Computed values

Within binary-encounter-Bethe (BEB) theory on Hartree-Fock orbitals with an ωB97M-V threshold, gaseous IrCp(SMe2) (name: (cyclopentadienyl)(dimethyl sulfide)iridium) (remark: not checked against measurements; Hartree-Fock's electronic state may differ from DFT's; a ground state's spin is unsure) is found to have a total electron-impact ionization cross section at 8 eV of 0.667 Å², a total electron-impact ionization cross section at 10 eV of 1.89 Å², a total electron-impact ionization cross section at 12 eV of 3.75 Å², a total electron-impact ionization cross section at 15 eV of 6.66 Å², a total electron-impact ionization cross section at 20 eV of 12.3 Å² and a total electron-impact ionization cross section at 30 eV of 20.4 Å². Within binary-encounter-Bethe (BEB) theory on Hartree-Fock orbitals with an ωB97M-V threshold, gaseous La(iPrCp)2 (name: bis(isopropylcyclopentadienyl)lanthanum) (remark: not checked against measurements; Hartree-Fock's electronic state may differ from DFT's) is found to have a total electron-impact ionization cross section at 8 eV of 3.36 Å², a total electron-impact ionization cross section at 10 eV of 5.34 Å², a total electron-impact ionization cross section at 12 eV of 7.51 Å², a total electron-impact ionization cross section at 15 eV of 11.0 Å², a total electron-impact ionization cross section at 20 eV of 19.1 Å² and a total electron-impact ionization cross section at 30 eV of 31.0 Å². gaseous LiMe (name: methyllithium) was studied in binary-encounter-Bethe (BEB) theory on Hartree-Fock orbitals with an ωB97M-V threshold (remark: not checked against measurements), where its total electron-impact ionization cross section at 8 eV equals 0.117 Å², its total electron-impact ionization cross section at 10 eV equals 0.720 Å², its total electron-impact ionization cross section at 12 eV equals 1.25 Å², its total electron-impact ionization cross section at 15 eV equals 2.37 Å², its total electron-impact ionization cross section at 20 eV equals 3.82 Å² and its total electron-impact ionization cross section at 30 eV equals 5.42 Å². gaseous BaH (name: barium monohydride) was studied in binary-encounter-Bethe (BEB) theory on Hartree-Fock orbitals with an ωB97M-V threshold (remark: not checked against measurements; too low, as an outer core shell is left out), where its total electron-impact ionization cross section at 8 eV equals 3.64 Å², its total electron-impact ionization cross section at 10 eV equals 5.51 Å², its total electron-impact ionization cross section at 12 eV equals 6.86 Å², its total electron-impact ionization cross section at 15 eV equals 8.11 Å², its total electron-impact ionization cross section at 20 eV equals 9.01 Å² and its total electron-impact ionization cross section at 30 eV equals 9.12 Å². Within binary-encounter-Bethe (BEB) theory on Hartree-Fock orbitals with an ωB97M-V threshold, gaseous Pt(cod) (name: (1,5-cyclooctadiene)platinum) (remark: not checked against measurements; Hartree-Fock's electronic state may differ from DFT's) is found to have a total electron-impact ionization cross section at 8 eV of 0.118 Å², a total electron-impact ionization cross section at 10 eV of 0.805 Å², a total electron-impact ionization cross section at 12 eV of 2.42 Å², a total electron-impact ionization cross section at 15 eV of 5.45 Å², a total electron-impact ionization cross section at 20 eV of 11.1 Å² and a total electron-impact ionization cross section at 30 eV of 19.2 Å². Within binary-encounter-Bethe (BEB) theory on Hartree-Fock orbitals with an ωB97M-V threshold, gaseous Ni(CO)3(SMe2) (name: tricarbonyl(dimethyl sulfide)nickel) (remark: not checked against measurements; its ionization threshold is unsure; Hartree-Fock's electronic state may differ from DFT's) is found to have a total electron-impact ionization cross section at 8 eV of 0.0630 Å², a total electron-impact ionization cross section at 10 eV of 0.314 Å², a total electron-impact ionization cross section at 12 eV of 0.738 Å², a total electron-impact ionization cross section at 15 eV of 1.64 Å², a total electron-impact ionization cross section at 20 eV of 4.44 Å² and a total electron-impact ionization cross section at 30 eV of 10.3 Å². gaseous InH(NMe2) (name: (dimethylamido)hydridoindium) was studied in binary-encounter-Bethe (BEB) theory on Hartree-Fock orbitals with an ωB97M-V threshold (remark: not checked against measurements), where its total electron-impact ionization cross section at 8 eV equals 0.0709 Å², its total electron-impact ionization cross section at 10 eV equals 0.592 Å², its total electron-impact ionization cross section at 12 eV equals 1.28 Å², its total electron-impact ionization cross section at 15 eV equals 2.54 Å², its total electron-impact ionization cross section at 20 eV equals 5.12 Å² and its total electron-impact ionization cross section at 30 eV equals 8.72 Å². gaseous SnH2Et (name: ethyldihydridotin) was studied in binary-encounter-Bethe (BEB) theory on Hartree-Fock orbitals with an ωB97M-V threshold (remark: not checked against measurements), where its total electron-impact ionization cross section at 8 eV equals 0.0496 Å², its total electron-impact ionization cross section at 10 eV equals 0.450 Å², its total electron-impact ionization cross section at 12 eV equals 1.02 Å², its total electron-impact ionization cross section at 15 eV equals 2.36 Å², its total electron-impact ionization cross section at 20 eV equals 4.92 Å² and its total electron-impact ionization cross section at 30 eV equals 8.26 Å². Within binary-encounter-Bethe (BEB) theory on Hartree-Fock orbitals with an ωB97M-V threshold, gaseous Al(OEt)2 (name: diethoxoaluminium) (remark: not checked against measurements) is found to have a total electron-impact ionization cross section at 8 eV of 0.0298 Å², a total electron-impact ionization cross section at 10 eV of 0.376 Å², a total electron-impact ionization cross section at 12 eV of 0.712 Å², a total electron-impact ionization cross section at 15 eV of 2.03 Å², a total electron-impact ionization cross section at 20 eV of 5.34 Å² and a total electron-impact ionization cross section at 30 eV of 10.6 Å². gaseous Ge(SH) (name: (sulfanyl)germanium) was studied in binary-encounter-Bethe (BEB) theory on Hartree-Fock orbitals with an ωB97M-V threshold (remark: not checked against measurements), where its total electron-impact ionization cross section at 8 eV equals 0.160 Å², its total electron-impact ionization cross section at 10 eV equals 0.633 Å², its total electron-impact ionization cross section at 12 eV equals 1.54 Å², its total electron-impact ionization cross section at 15 eV equals 2.98 Å², its total electron-impact ionization cross section at 20 eV equals 5.01 Å² and its total electron-impact ionization cross section at 30 eV equals 7.24 Å². Within binary-encounter-Bethe (BEB) theory on Hartree-Fock orbitals with an ωB97M-V threshold, gaseous CoCp(PH3) (name: (cyclopentadienyl)(phosphine)cobalt) (remark: not checked against measurements; Hartree-Fock's electronic state may differ from DFT's) is found to have a total electron-impact ionization cross section at 8 eV of 0.290 Å², a total electron-impact ionization cross section at 10 eV of 1.10 Å², a total electron-impact ionization cross section at 12 eV of 1.99 Å², a total electron-impact ionization cross section at 15 eV of 3.61 Å², a total electron-impact ionization cross section at 20 eV of 7.23 Å² and a total electron-impact ionization cross section at 30 eV of 12.7 Å². Within binary-encounter-Bethe (BEB) theory on Hartree-Fock orbitals with an ωB97M-V threshold, gaseous MoMe(CO)2 (name: dicarbonyl(methyl)molybdenum) (remark: not checked against measurements; Hartree-Fock's electronic state may differ from DFT's) is found to have a total electron-impact ionization cross section at 8 eV of 0.131 Å², a total electron-impact ionization cross section at 10 eV of 0.728 Å², a total electron-impact ionization cross section at 12 eV of 1.64 Å², a total electron-impact ionization cross section at 15 eV of 2.98 Å², a total electron-impact ionization cross section at 20 eV of 5.72 Å² and a total electron-impact ionization cross section at 30 eV of 9.94 Å². gaseous TiF(NH2) (name: amidofluorotitanium) was studied in binary-encounter-Bethe (BEB) theory on Hartree-Fock orbitals with an ωB97M-V threshold (remark: not checked against measurements; Hartree-Fock's electronic state may differ from DFT's), where its total electron-impact ionization cross section at 8 eV equals 0.0982 Å², its total electron-impact ionization cross section at 10 eV equals 0.337 Å², its total electron-impact ionization cross section at 12 eV equals 0.695 Å², its total electron-impact ionization cross section at 15 eV equals 1.34 Å², its total electron-impact ionization cross section at 20 eV equals 2.70 Å² and its total electron-impact ionization cross section at 30 eV equals 4.71 Å². Within binary-encounter-Bethe (BEB) theory on Hartree-Fock orbitals with an ωB97M-V threshold, gaseous Ti(NEtMe)3 (name: tris(ethylmethylamido)titanium) (remark: not checked against measurements; Hartree-Fock's electronic state may differ from DFT's) is found to have a total electron-impact ionization cross section at 8 eV of 0.385 Å², a total electron-impact ionization cross section at 10 eV of 1.05 Å², a total electron-impact ionization cross section at 12 eV of 2.14 Å², a total electron-impact ionization cross section at 15 eV of 4.91 Å², a total electron-impact ionization cross section at 20 eV of 12.1 Å² and a total electron-impact ionization cross section at 30 eV of 23.1 Å². gaseous Zr(NH2)3 (name: triamidozirconium) was studied in binary-encounter-Bethe (BEB) theory on Hartree-Fock orbitals with an ωB97M-V threshold (remark: not checked against measurements; Hartree-Fock's electronic state may differ from DFT's), where its total electron-impact ionization cross section at 8 eV equals 0.607 Å², its total electron-impact ionization cross section at 10 eV equals 1.07 Å², its total electron-impact ionization cross section at 12 eV equals 1.95 Å², its total electron-impact ionization cross section at 15 eV equals 3.46 Å², its total electron-impact ionization cross section at 20 eV equals 6.13 Å² and its total electron-impact ionization cross section at 30 eV equals 9.63 Å². Within binary-encounter-Bethe (BEB) theory on Hartree-Fock orbitals with an ωB97M-V threshold, gaseous GeMe2I (name: iododimethylgermanium) (remark: not checked against measurements) is found to have a total electron-impact ionization cross section at 8 eV of 0.0505 Å², a total electron-impact ionization cross section at 10 eV of 0.466 Å², a total electron-impact ionization cross section at 12 eV of 1.67 Å², a total electron-impact ionization cross section at 15 eV of 3.80 Å², a total electron-impact ionization cross section at 20 eV of 7.32 Å² and a total electron-impact ionization cross section at 30 eV of 11.7 Å². Within binary-encounter-Bethe (BEB) theory on Hartree-Fock orbitals with an ωB97M-V threshold, gaseous SiI (name: iodosilylidyne radical) (remark: not checked against measurements) is found to have a total electron-impact ionization cross section at 8 eV of 0.206 Å², a total electron-impact ionization cross section at 10 eV of 0.683 Å², a total electron-impact ionization cross section at 12 eV of 1.80 Å², a total electron-impact ionization cross section at 15 eV of 3.73 Å², a total electron-impact ionization cross section at 20 eV of 6.16 Å² and a total electron-impact ionization cross section at 30 eV of 8.62 Å². gaseous Rh(EtCp)(CO)2 (name: dicarbonyl(ethylcyclopentadienyl)rhodium) was studied in binary-encounter-Bethe (BEB) theory on Hartree-Fock orbitals with an ωB97M-V threshold (remark: not checked against measurements; Hartree-Fock's electronic state may differ from DFT's), where its total electron-impact ionization cross section at 8 eV equals 0.124 Å², its total electron-impact ionization cross section at 10 eV equals 0.649 Å², its total electron-impact ionization cross section at 12 eV equals 1.52 Å², its total electron-impact ionization cross section at 15 eV equals 3.45 Å², its total electron-impact ionization cross section at 20 eV equals 8.04 Å² and its total electron-impact ionization cross section at 30 eV equals 16.0 Å². Within binary-encounter-Bethe (BEB) theory on Hartree-Fock orbitals with an ωB97M-V threshold, gaseous Nb(NMe2)4 (name: tetrakis(dimethylamido)niobium) (remark: not checked against measurements; Hartree-Fock's electronic state may differ from DFT's) is found to have a total electron-impact ionization cross section at 8 eV of 1.31 Å², a total electron-impact ionization cross section at 10 eV of 2.60 Å², a total electron-impact ionization cross section at 12 eV of 4.18 Å², a total electron-impact ionization cross section at 15 eV of 7.34 Å², a total electron-impact ionization cross section at 20 eV of 14.9 Å² and a total electron-impact ionization cross section at 30 eV of 26.3 Å². Within binary-encounter-Bethe (BEB) theory on Hartree-Fock orbitals with an ωB97M-V threshold, gaseous Ru(CO)2(PH3) (name: dicarbonyl(phosphine)ruthenium) (remark: not checked against measurements; Hartree-Fock's electronic state may differ from DFT's) is found to have a total electron-impact ionization cross section at 8 eV of 0.266 Å², a total electron-impact ionization cross section at 10 eV of 0.905 Å², a total electron-impact ionization cross section at 12 eV of 1.88 Å², a total electron-impact ionization cross section at 15 eV of 3.41 Å², a total electron-impact ionization cross section at 20 eV of 6.47 Å² and a total electron-impact ionization cross section at 30 eV of 11.3 Å². Within binary-encounter-Bethe (BEB) theory on Hartree-Fock orbitals with an ωB97M-V threshold, gaseous WH (name: tungsten monohydride) (remark: not checked against measurements; its ionization threshold is unsure; Hartree-Fock's electronic state may differ from DFT's) is found to have a total electron-impact ionization cross section at 8 eV of 0.0104 Å², a total electron-impact ionization cross section at 10 eV of 0.519 Å², a total electron-impact ionization cross section at 12 eV of 1.46 Å², a total electron-impact ionization cross section at 15 eV of 2.90 Å², a total electron-impact ionization cross section at 20 eV of 4.62 Å² and a total electron-impact ionization cross section at 30 eV of 6.32 Å². Within binary-encounter-Bethe (BEB) theory on Hartree-Fock orbitals with an ωB97M-V threshold, gaseous Ru(Me-amd)2(CO)2 (name: dicarbonylbis(N,N'-dimethylacetamidinato)ruthenium) (remark: not checked against measurements; Hartree-Fock's electronic state may differ from DFT's) is found to have a total electron-impact ionization cross section at 8 eV of 0.427 Å², a total electron-impact ionization cross section at 10 eV of 1.34 Å², a total electron-impact ionization cross section at 12 eV of 2.69 Å², a total electron-impact ionization cross section at 15 eV of 5.50 Å², a total electron-impact ionization cross section at 20 eV of 12.7 Å² and a total electron-impact ionization cross section at 30 eV of 24.7 Å². gaseous Nb(SH)2 (name: bis(sulfanyl)niobium) was studied in binary-encounter-Bethe (BEB) theory on Hartree-Fock orbitals with an ωB97M-V threshold (remark: not checked against measurements; Hartree-Fock's electronic state may differ from DFT's), where its total electron-impact ionization cross section at 8 eV equals 0.0478 Å², its total electron-impact ionization cross section at 10 eV equals 0.385 Å², its total electron-impact ionization cross section at 12 eV equals 1.50 Å², its total electron-impact ionization cross section at 15 eV equals 3.72 Å², its total electron-impact ionization cross section at 20 eV equals 7.07 Å² and its total electron-impact ionization cross section at 30 eV equals 10.8 Å². Within binary-encounter-Bethe (BEB) theory on Hartree-Fock orbitals with an ωB97M-V threshold, gaseous In(allyl)2 (name: bis(allyl)indium) (remark: not checked against measurements) is found to have a total electron-impact ionization cross section at 8 eV of 0.341 Å², a total electron-impact ionization cross section at 10 eV of 1.22 Å², a total electron-impact ionization cross section at 12 eV of 2.35 Å², a total electron-impact ionization cross section at 15 eV of 4.36 Å², a total electron-impact ionization cross section at 20 eV of 8.32 Å² and a total electron-impact ionization cross section at 30 eV of 14.0 Å². gaseous BHEt (name: ethylhydridoboron) was studied in binary-encounter-Bethe (BEB) theory on Hartree-Fock orbitals with an ωB97M-V threshold (remark: not checked against measurements), where its total electron-impact ionization cross section at 8 eV equals 0.0369 Å², its total electron-impact ionization cross section at 10 eV equals 0.340 Å², its total electron-impact ionization cross section at 12 eV equals 0.610 Å², its total electron-impact ionization cross section at 15 eV equals 1.28 Å², its total electron-impact ionization cross section at 20 eV equals 3.06 Å² and its total electron-impact ionization cross section at 30 eV equals 5.70 Å². Within binary-encounter-Bethe (BEB) theory on Hartree-Fock orbitals with an ωB97M-V threshold, gaseous ZnH(NiPr2) (name: (diisopropylamido)hydridozinc) (remark: not checked against measurements) is found to have a total electron-impact ionization cross section at 8 eV of 0.113 Å², a total electron-impact ionization cross section at 10 eV of 0.541 Å², a total electron-impact ionization cross section at 12 eV of 1.03 Å², a total electron-impact ionization cross section at 15 eV of 2.71 Å², a total electron-impact ionization cross section at 20 eV of 7.15 Å² and a total electron-impact ionization cross section at 30 eV of 13.8 Å². gaseous GeMe(NH2)2 (name: diamido(methyl)germanium) was studied in binary-encounter-Bethe (BEB) theory on Hartree-Fock orbitals with an ωB97M-V threshold (remark: not checked against measurements), where its total electron-impact ionization cross section at 8 eV equals 0.164 Å², its total electron-impact ionization cross section at 10 eV equals 0.505 Å², its total electron-impact ionization cross section at 12 eV equals 0.966 Å², its total electron-impact ionization cross section at 15 eV equals 2.12 Å², its total electron-impact ionization cross section at 20 eV equals 4.58 Å² and its total electron-impact ionization cross section at 30 eV equals 8.16 Å². gaseous MoCpCl(CO)2 (name: dicarbonylchloro(cyclopentadienyl)molybdenum) was studied in binary-encounter-Bethe (BEB) theory on Hartree-Fock orbitals with an ωB97M-V threshold (remark: not checked against measurements; Hartree-Fock's electronic state may differ from DFT's; a ground state's spin is unsure), where its total electron-impact ionization cross section at 8 eV equals 0.115 Å², its total electron-impact ionization cross section at 10 eV equals 0.607 Å², its total electron-impact ionization cross section at 12 eV equals 1.59 Å², its total electron-impact ionization cross section at 15 eV equals 3.82 Å², its total electron-impact ionization cross section at 20 eV equals 8.14 Å² and its total electron-impact ionization cross section at 30 eV equals 15.2 Å². Within binary-encounter-Bethe (BEB) theory on Hartree-Fock orbitals with an ωB97M-V threshold, gaseous SiCl(NMe2)2 (name: chlorobis(dimethylamido)silicon) (remark: not checked against measurements) is found to have a total electron-impact ionization cross section at 8 eV of 0.141 Å², a total electron-impact ionization cross section at 10 eV of 0.476 Å², a total electron-impact ionization cross section at 12 eV of 1.17 Å², a total electron-impact ionization cross section at 15 eV of 2.89 Å², a total electron-impact ionization cross section at 20 eV of 7.38 Å² and a total electron-impact ionization cross section at 30 eV of 14.2 Å². Within binary-encounter-Bethe (BEB) theory on Hartree-Fock orbitals with an ωB97M-V threshold, gaseous GaH(PH3) (name: hydrido(phosphine)gallium) (remark: not checked against measurements) is found to have a total electron-impact ionization cross section at 8 eV of 0.0653 Å², a total electron-impact ionization cross section at 10 eV of 0.764 Å², a total electron-impact ionization cross section at 12 eV of 1.62 Å², a total electron-impact ionization cross section at 15 eV of 2.83 Å², a total electron-impact ionization cross section at 20 eV of 5.04 Å² and a total electron-impact ionization cross section at 30 eV of 7.54 Å². Within binary-encounter-Bethe (BEB) theory on Hartree-Fock orbitals with an ωB97M-V threshold, gaseous CaCl (name: calcium monochloride) (remark: not checked against measurements) is found to have a total electron-impact ionization cross section at 8 eV of 1.26 Å², a total electron-impact ionization cross section at 10 eV of 2.17 Å², a total electron-impact ionization cross section at 12 eV of 2.99 Å², a total electron-impact ionization cross section at 15 eV of 4.59 Å², a total electron-impact ionization cross section at 20 eV of 6.35 Å² and a total electron-impact ionization cross section at 30 eV of 7.86 Å². Within binary-encounter-Bethe (BEB) theory on Hartree-Fock orbitals with an ωB97M-V threshold, gaseous MoCl4(PMe3)2 (name: tetrachlorobis(trimethylphosphine)molybdenum) (remark: not checked against measurements; its ionization threshold is unsure; Hartree-Fock's electronic state may differ from DFT's) is found to have a total electron-impact ionization cross section at 8 eV of 0.00306 Å², a total electron-impact ionization cross section at 10 eV of 0.295 Å², a total electron-impact ionization cross section at 12 eV of 1.30 Å², a total electron-impact ionization cross section at 15 eV of 5.37 Å², a total electron-impact ionization cross section at 20 eV of 14.9 Å² and a total electron-impact ionization cross section at 30 eV of 28.2 Å².